DFT results

| compound | space group | case | theory | remark | result |
|---|---|---|---|---|---|
| MgInTe<sub>2</sub>I | P2/m | - | PET-OMAD-S (machine-learned potential) | - | formation energy from the elements -0.4 eV per atom |
| ScVAs<sub>3</sub>I<sub>3</sub> | Pm | +2.4% biaxial strain in the (001) plane | PBE+D3(BJ) | - | unit-cell parameter a 5.741 angstrom; unit-cell edge length b 3.821 angstrom; unit-cell parameter c 10.72 angstrom; density ρ 5.125 g/cc; avg. NN distance r<sub>NN</sub> 2.634 angstrom; minimum first-shell coordination distance d<sub>min</sub> of V 2.592 angstrom |
| ScInGa<sub>2</sub>O<sub>6</sub> | R3 | - | DFT-PBEsol | - | CBM effective mass 0.29 m₀ |
| Sc<sub>2</sub>AgCu | P4mm | - | PET-MAD-S 1.6 (machine-learned potential) | - | modulus of rigidity (Hill average) 33.72 GPa; Hill Young's modulus E<sub>H</sub> 87.81 GPa; elastic stiffness c11 102.4 GPa; elastic stiffness c12 64.51 GPa; elastic stiffness c13 61.25 GPa; elastic stiffness c33 89.31 GPa |
| HgZn3S4 | P3m1 | -0.75% biaxial strain in the (0001) plane | HSE06@PBE | - | calculated E<sub>g</sub>^dir 1.714 eV |
| Cd<sub>4</sub>Hg<sub>2</sub>S<sub>5</sub>Te | P3m1 | - | DFT-r2SCAN | doubtful: it includes the strain energy of another functional's geometry | formation energy from the elements -0.6 eV per atom |
| LiBiV2O7 | C2 | - | DFT-PBEsol | - | unit-cell parameter a 7.115 angstrom; unit-cell edge length b 8.764 angstrom; unit-cell parameter c 4.914 angstrom; density ρ 4.717 g/cc; avg. NN distance r<sub>NN</sub> 1.784 angstrom; conventional unit-cell parameter β 99.09 ° |
| wolframite-type scandium tantalate | - | - | DFT-r2SCAN | - | volume per atom 12 Å3/atom |